Computed values

DFT-HSE06 run on tetragonal KSr₂RuTc₂O₉ [I4/mmm] finished: theoretical energy gap = 1.0 eV